DFT (PBEsol) predicts that rhombohedral AuLi3S2 (R32) has an electron effective mass of 0.62 electron masses.
DFT-LDA predicts that tetragonal TiZn2Te4 (I-42m) (remark: doubtful: the gap is so narrow that the bands may be inverted) has an electron effective mass of 0.39 electron masses.
r2SCAN meta-GGA predicts that cubic HfAu3NaTe4 (P-43m) has an electron effective mass of 0.14 electron masses.
r2SCAN meta-GGA gives monoclinic TaLaSrBaO6 (Cm) (+3% [001] uniaxial strain) an electron effective mass of 0.91 electron masses.
DFT (PBEsol) gives SrTe3 (P-421m) an electron effective mass of 0.17 electron masses.
r2SCAN+D3(BJ) predicts that triclinic C3H6N8 (P-1) (+2% equibiaxial strain in (001), other strain components zero) (remark: doubtful) has an electron effective mass of 4.22 electron masses.
revTPSS gives Cs2LaYO4 (P2/m) an electron effective mass of 0.50 electron masses.
HSE06 hybrid DFT predicts that K7In5Sb4O16 (P2) (remark: doubtful) has an electron effective mass of 1.43 electron masses.
r2SCAN+D3(BJ) predicts that Ga4Al4Te3SeS4 (P3m1) (-1.5% uniaxial strain along [11-20]) has an electron effective mass of 0.49 electron masses.
r2SCAN meta-GGA predicts that K2CdSnCl6 (R3) has an electron effective mass of 0.47 electron masses.
LDA+SOC gives hexagonal ZrSSe (P63mc) an electron effective mass of 0.64 electron masses.
DFT-LDA gives monoclinic CI3F3Si (C2/m) (pressure: 4.5 GPa) an electron effective mass of 0.90 electron masses.